Calculated properties

When solid Hf(C7H13N2)2(NMe2)2 (C7H13N2 has SMILES CN=C(C)C=C(C)[N-]C) (molecular crystal, space group P21/c, 4 formula units per primitive cell, hypothetical packing copied from the Zr analogue) is calculated with r2SCAN-D4//rev-vdW-DF2 (remark: the same calculation in rev-vdW-DF2 missed its lab check on differences between like compounds), the static sublimation energy (no vibrations) is 120.9 kJ/mol, the sublimation enthalpy at 298 K (estimated as the static energy minus 2RT) is 115.9 kJ/mol and the D4 dispersion part of the static sublimation energy is 84.7 kJ/mol.
We ran r2SCAN+rVV10//rev-vdW-DF2 on solid Zn(C14H24N)(Et) (C14H24N has SMILES Cc1c(C)c(C)[c-](CCCN(C)C)c1C) (molecular crystal, space group Pna21, 4 formula units per primitive cell) (remark: the same calculation in rev-vdW-DF2 missed its lab check on differences between like compounds; the molecule's bonding changes as it leaves the crystal) and found that its static sublimation energy (no vibrations) is 124.0 kJ/mol and its sublimation enthalpy at 298 K (estimated as the static energy minus 2RT) is 119.0 kJ/mol.
When the sublimation Ga2(dmap)2(Me)4(s) → Ga2(dmap)2(Me)4(g) (molecular crystal, space group P21/c, 4 formula units per primitive cell, hypothetical packing copied from the In analogue, an ordered model of a disordered crystal) is calculated with rev-vdW-DF2 (remark: this method missed its lab check on differences between like compounds; this functional's sublimation energies depend on the pseudopotentials), the static sublimation energy (no vibrations) is 118.4 kJ/mol, the sublimation enthalpy at 298 K (estimated as the static energy minus 2RT) is 113.4 kJ/mol, the energy to separate the crystal into unrelaxed molecules is 120.7 kJ/mol and the energy change of a free molecule on relaxing from its shape in the crystal is -2.3 kJ/mol.
When the sublimation of 2 CdI2(s) to Cd2I4(g) (layered structure, space group P-3m1, 1 formula unit per primitive cell) is calculated with rev-vdW-DF2 (remark: this method missed its lab check on differences between like compounds; this functional's sublimation energies depend on the pseudopotentials), the static sublimation energy (no vibrations) is 201.3 kJ/mol and the sublimation enthalpy at 298 K is 196.5 kJ/mol.
We ran PBE0-D4//rev-vdW-DF2 on solid Ta(acac)(OEt)4 (molecular crystal, SG P21/c, 4 f.u./primitive cell) (remark: the same calculation in rev-vdW-DF2 missed its lab check on differences between like compounds) and found that its static sublimation energy (no vibrations) is 110.6 kJ/mol, its sublimation enthalpy at 298 K (estimated as the static energy minus 2RT) is 105.7 kJ/mol and its D4 dispersion part of the static sublimation energy is 109.2 kJ/mol.
We ran r2SCAN+rVV10//rev-vdW-DF2 on the solid-to-gas conversion of 1/2 Mn2(CO)10 into MnC5O5 (molecular crystal, SG C2/c, 2 f.u./primitive cell) (remark: the same calculation in rev-vdW-DF2 missed its lab check on differences between like compounds) and found that its static sublimation energy (no vibrations) is 135.1 kJ/mol and its sublimation enthalpy at 298 K is 128.7 kJ/mol.
When solid Ir(C6H8)(C5H4Me) (C6H8 has SMILES C1=CCCC=C1) (molecular crystal, SG P21/c, 4 f.u./primitive cell) is calculated with r2SCAN+rVV10//rev-vdW-DF2 (remark: the same calculation in rev-vdW-DF2 missed its lab check on differences between like compounds), the static sublimation energy (no vibrations) is 108.3 kJ/mol and the sublimation enthalpy at 298 K is 102.6 kJ/mol.
When solid Al(C4H10O)Cl3 (C4H10O has SMILES CCOCC) (molecular crystal, space group P21/c, 4 formula units per primitive cell) is calculated with rev-vdW-DF2 (remark: this method missed its lab check on differences between like compounds; this functional's sublimation energies depend on the pseudopotentials), the static sublimation energy (no vibrations) is 99.0 kJ/mol, the sublimation enthalpy at 298 K is 94.9 kJ/mol, the energy to separate the crystal into unrelaxed molecules is 105.4 kJ/mol and the energy change of a free molecule on relaxing from its shape in the crystal is -6.4 kJ/mol.
When the sublimation Cu(O2CtBu)(s) → Cu(O2CtBu)(g) (structural motif: chains, space group: P-1, formula units per primitive cell: 10) is calculated with rev-vdW-DF2 (remark: this method missed its lab check on differences between like compounds; this functional's sublimation energies depend on the pseudopotentials), the static sublimation energy (no vibrations) is 270.4 kJ/mol and the sublimation enthalpy at 298 K (estimated as the static energy minus 2RT) is 265.4 kJ/mol.
We ran r2SCAN-D4//rev-vdW-DF2 on solid In(C7H14NOS)3 (C7H14NOS has SMILES CC(C)N(C(=O)[S-])C(C)C) (molecular crystal, SG P-1, 2 f.u./primitive cell) (remark: the same calculation in rev-vdW-DF2 missed its lab check on differences between like compounds) and found that its static sublimation energy (no vibrations) is 167.3 kJ/mol, its sublimation enthalpy at 298 K is 163.9 kJ/mol and its D4 dispersion part of the static sublimation energy is 111.1 kJ/mol.
When bulk solid SiBr4 (molecular crystal, space group Pa-3, 8 formula units per primitive cell) is calculated with PBE0-D4//rev-vdW-DF2 (remark: the same calculation in rev-vdW-DF2 missed its lab check on differences between like compounds), the static sublimation energy (no vibrations) is 70.0 kJ/mol, the sublimation enthalpy at 298 K is 65.1 kJ/mol and the D4 dispersion part of the static sublimation energy is 79.0 kJ/mol.
We ran r2SCAN+rVV10//rev-vdW-DF2 on solid Ru(C6H4N)(C5H5) (C6H4N has SMILES [N-]=C=C1C=CC=C1) (molecular crystal, space group P212121, 4 formula units per primitive cell, hypothetical packing copied from the Fe analogue) (remark: the same calculation in rev-vdW-DF2 missed its lab check on differences between like compounds) and found that its static sublimation energy (no vibrations) is 111.4 kJ/mol and its sublimation enthalpy at 298 K is 105.4 kJ/mol.
We ran rev-vdW-DF2 on solid Ni(tmeda)(C8H4F3O2S)2 (C8H4F3O2S has SMILES O=C(C=C([O-])C(F)(F)F)c1cccs1) (molecular crystal, space group P21/c, 4 formula units per primitive cell) (remark: this method missed its lab check on differences between like compounds; this functional's sublimation energies depend on the pseudopotentials) and found that its static sublimation energy (no vibrations) is 159.1 kJ/mol, its sublimation enthalpy at 298 K (estimated as the static energy minus 2RT) is 154.1 kJ/mol, its energy to separate the crystal into unrelaxed molecules is 172.2 kJ/mol and its energy change of a free molecule on relaxing from its shape in the crystal is -13.2 kJ/mol.
When the phase change Ga2(NiPr2)2H4 (solid) → Ga2(NiPr2)2H4 (gas) (molecular solid, C2/c, 2 f.u. per primitive cell, assumed isostructural with the aluminum analogue) is calculated with PBE0-D4//rev-vdW-DF2 (remark: the same calculation in rev-vdW-DF2 missed its lab check on differences between like compounds), the static sublimation energy (no vibrations) is 106.7 kJ/mol, the sublimation enthalpy at 298 K is 103.5 kJ/mol and the D4 dispersion part of the static sublimation energy is 113.7 kJ/mol.
We ran rev-vdW-DF2 on solid Hf(C11H19NSi)Cl2 (C11H19NSi has SMILES CC(C)(C)[N-][Si](C)(C)c1ccc[cH-]1) (hypothetical molecular solid isotypic with the titanium analogue, ordered approximant of a disordered crystal, P-1, Z(primitive) = 2) (remark: this method missed its lab check on differences between like compounds; this functional's sublimation energies depend on the pseudopotentials) and found that its static sublimation energy (no vibrations) is 106.3 kJ/mol, its sublimation enthalpy at 298 K (estimated as the static energy minus 2RT) is 101.3 kJ/mol, its energy to separate the crystal into unrelaxed molecules is 109.9 kJ/mol and its energy change of a free molecule on relaxing from its shape in the crystal is -3.6 kJ/mol.
When solid Zn(tmeda)ICl (molecular crystal, SG C2/c, 4 f.u./primitive cell) is calculated with rev-vdW-DF2 (remark: this method missed its lab check on differences between like compounds; this functional's sublimation energies depend on the pseudopotentials), the static sublimation energy (no vibrations) is 132.1 kJ/mol, the sublimation enthalpy at 298 K (estimated as the static energy minus 2RT) is 127.2 kJ/mol, the energy to separate the crystal into unrelaxed molecules is 141.1 kJ/mol and the energy change of a free molecule on relaxing from its shape in the crystal is -9.0 kJ/mol.
When the sublimation 2 Sm(C2H12B2N)3(s) → Sm2B12C12H72N6(g) (C2H12B2N has SMILES [BH3-][N+]([BH3-])(C)C) (structural motif: chains, space group: P21/c, formula units per primitive cell: 4) is calculated with rev-vdW-DF2 (remark: this method missed its lab check on differences between like compounds; this functional's sublimation energies depend on the pseudopotentials), the static sublimation energy (no vibrations) is 214.2 kJ/mol and the sublimation enthalpy at 298 K (estimated as the static energy minus 2RT) is 209.2 kJ/mol.
When the sublimation 1/2 Zn2(C5H15N2Si)2(Et)2(s) → ZnC7H20N2Si(g) (C5H15N2Si has SMILES CN(C)[N-][Si](C)(C)C) (molecular crystal, space group P-1, 1 formula unit per primitive cell, an ordered model of a disordered crystal) is calculated with r2SCAN+rVV10//rev-vdW-DF2 (remark: the same calculation in rev-vdW-DF2 missed its lab check on differences between like compounds), the static sublimation energy (no vibrations) is 119.0 kJ/mol and the sublimation enthalpy at 298 K (estimated as the static energy minus 2RT) is 114.0 kJ/mol.
When solid W(C8H10NO)2O2 (C8H10NO has SMILES CC(C)([O-])c1ccccn1) (crystalline molecular solid, Pbca phase, Z = 8 per primitive cell) is calculated with r2SCAN+rVV10//rev-vdW-DF2 (remark: the same calculation in rev-vdW-DF2 missed its lab check on differences between like compounds), the static sublimation energy (no vibrations) is 183.7 kJ/mol and the sublimation enthalpy at 298 K (estimated as the static energy minus 2RT) is 178.8 kJ/mol.
We ran r2SCAN-D4//rev-vdW-DF2 on the phase change ZnCl2 (solid) → ZnCl2 (gas) (framework structure, space group I-42d, 2 formula units per primitive cell) (remark: the same calculation in rev-vdW-DF2 missed its lab check on differences between like compounds) and found that its static sublimation energy (no vibrations) is 148.3 kJ/mol, its sublimation enthalpy at 298 K is 144.8 kJ/mol and its D4 dispersion part of the static sublimation energy is 21.5 kJ/mol.
When the sublimation 1/2 Ti2(C4H11N)4(NtBu)2Cl4(s) → TiC12Cl2H31N3(g) (C4H11N has SMILES CC(C)(C)N) (molecular crystal, SG P21/c, 2 f.u./primitive cell) is calculated with r2SCAN+rVV10//rev-vdW-DF2 (remark: the same calculation in rev-vdW-DF2 missed its lab check on differences between like compounds), the static sublimation energy (no vibrations) is 187.0 kJ/mol and the sublimation enthalpy at 298 K (estimated as the static energy minus 2RT) is 182.1 kJ/mol.
We ran rev-vdW-DF2 on solid Hf(C12H20N)(C7H7) (C12H20N has SMILES CC(C)(C)c1ccc(C(C)(C)C)[n-]1, C7H7 has SMILES C1=CC=C[CH-]C=C1) (molecular solid, P21/c, 4 f.u. per primitive cell, assumed isostructural with the zirconium analogue) (remark: this method missed its lab check on differences between like compounds; this functional's sublimation energies depend on the pseudopotentials) and found that its static sublimation energy (no vibrations) is 123.4 kJ/mol, its sublimation enthalpy at 298 K (estimated as the static energy minus 2RT) is 118.4 kJ/mol, its energy to separate the crystal into unrelaxed molecules is 125.1 kJ/mol and its energy change of a free molecule on relaxing from its shape in the crystal is -1.7 kJ/mol.
When the sublimation Cu2(C10H19N2)2(s) → Cu2(C10H19N2)2(g) (C10H19N2 has SMILES CC(C)(C)N=C1CCC(C)(C)[N-]1) (molecular crystal, SG P21/c, 2 f.u./primitive cell) is calculated with r2SCAN+rVV10//rev-vdW-DF2 (remark: the same calculation in rev-vdW-DF2 missed its lab check on differences between like compounds), the static sublimation energy (no vibrations) is 162.3 kJ/mol and the sublimation enthalpy at 298 K is 159.3 kJ/mol.
When the sublimation 1/2 Ag2(C10H19N2)2(s) → AgC10H19N2(g) (C10H19N2 has SMILES CC(C)(C)N=C1CCC(C)(C)[N-]1) (molecular crystal, SG P21/c, 2 f.u./primitive cell) is calculated with rev-vdW-DF2 (remark: this method missed its lab check on differences between like compounds; this functional's sublimation energies depend on the pseudopotentials), the static sublimation energy (no vibrations) is 255.9 kJ/mol and the sublimation enthalpy at 298 K (estimated as the static energy minus 2RT) is 251.0 kJ/mol.